First-principles data

We ran TASK on interstitial oxygen near the interface between amorphous La2O3 and the underlying amorphous SiO2 (host: amorphous La2O3, depth from interface 1: 4.4 Å, coordination at charge +2: 2 La + 1 Si, at charge -2: 2 La + 1 Si) (remark: one site in one model; a metastable level in HSE06; includes a wider rearrangement of the stack; the defect moves or rebonds away from this site; not converged with the cell's size; its depth differs with its charge; the same calculation in HSE06 missed its lab check) and found that its transition level above valence band of amorphous La2O3 (+2/+1) is 1.27 eV. When interstitial hydrogen near the interface between amorphous La2O3 and the underlying amorphous HfO2 (z = 3.8 Å into a-HfO2 (z = 0 at interface 1), nearest bonded atoms 1 O at q = +1, 2 Hf and 2 La at q = -1) is calculated with HSE06 hybrid DFT (remark: one site in one model; a metastable level; its depth differs with its charge; this method missed its lab check), the transition level above valence band of amorphous La2O3 (0/-1) is 1.06 eV, the transition level below conduction band of amorphous La2O3 (0/-1) is 3.66 eV, the transition level above valence band of amorphous HfO2 (0/-1) is 1.74 eV and the transition level below conduction band of amorphous HfO2 (0/-1) is 3.81 eV.